Calculated properties

ordered BeSn0.5Ge0.5P2 (space group I-4), (001) biaxial strain, ε = -1% by DFT-PBEsol => lowest zone-center optical phonon frequency (negative if imaginary) 110.5 cm-1
Ta2O5 (space group Cmmm), at 3 GPa by DFT-PBEsol => lowest zone-center optical phonon frequency (negative if imaginary) 18.46 cm-1
BInTi2Zr (space group P4/mmm) by PET-OMat-S (machine-learned potential) => lowest zone-center optical phonon frequency (negative if imaginary) 112.6 cm-1
As2W (space group C2/m), (001) biaxial strain, ε = +1% by DFT-PBEsol => lowest zone-center optical phonon frequency (negative if imaginary) 114.2 cm-1